Computed values

crystal; symmetry; system; theory; remark; result
Ge₄NiPt₃Ti₄; #160; Pd substituting for Ni, sublattice concentration 1/4; PBEsol; -; energy of substitution 0.04 eV
AgBi₃Te₄; #139; -; PBEsol; -; V/N 30.7 Å³ per atom
HgO₃Te; #2; Ga substituting for Hg (5-fold site), sublattice concentration 1/8; HSE06; doubtful: two programs disagree under PBEsol; energy of substitution -2.01 eV
CMn₆NSn₂; #12; -; BEEF-vdW; -; "average DOS within approximately ±0.4 eV of the Fermi level 0.758 states/eV per atom; spin polarization P close to the Fermi level -32.41 %; maximum local spin moment 2.713 μ_B"